CdCa3SrO5 (Cm, monoclinic) by DFT (r2SCAN) → mean atomic volume 14.3 A^3/atom
PdSr3O4 (P2/m, monoclinic) by DFT (r2SCAN) → mean atomic volume 15.8 A^3/atom
Ni3GeSi5 (Cmce, orthorhombic) by DFT (r2SCAN) → mean atomic volume 13.2 A^3/atom
CuC12As4N12F31 (P1, triclinic) by HSE06+D3 → mean atomic volume 13.6 A^3/atom